First-principles data

Formula, Theory, Remark, Result
BaO-terminated BaTiO3(001) (cubic perovskite type)/Cu(001) interface, r2SCAN+rVV10, -, interfacial spacing d 3.16 Å
KCl(001) (rock salt type)/Au(111) interface, r2SCAN+rVV10, -, interfacial spacing d 3.10 Å
Al2O3(100) (β-gallia structure)/Sb(0001) interface, r2SCAN+rVV10, -, interfacial spacing d 3.24 Å
SnO(001) (litharge type)/Bi(0001) interface, r2SCAN+rVV10, -, interfacial spacing d 2.92 Å
LiAlO2(100) (γ-LiAlO2 type)/Os(0001) interface, r2SCAN+rVV10, -, interfacial spacing d 2.08 Å
BaWO4(101) (scheelite type)/Sb(0001) interface, r2SCAN+rVV10, -, interfacial spacing d 2.96 Å
Hf(0001)–1L SnSe interface, r2SCAN+rVV10, the sheet didn't stay whole, height of the monolayer above the substrate surface 1.971 Å
SiO2(001) (α-cristobalite structure)/Sn(100) interface, r2SCAN+rVV10, -, interfacial spacing d 2.95 Å
monolayer GaSe on Bi(01-12), r2SCAN+rVV10, -, height of the monolayer above the substrate surface 3.391 Å
K-terminated KMgF3(001) (cubic perovskite type)/Ir(001) interface, r2SCAN+rVV10, -, interfacial spacing d 3.06 Å
TeO2(101) (paratellurite type)/Sb(0001) interface, r2SCAN+rVV10, -, interfacial spacing d 2.91 Å
LiCl(001) (rock salt type)/CuAu(101) interface, r2SCAN+rVV10, -, interfacial spacing d 2.99 Å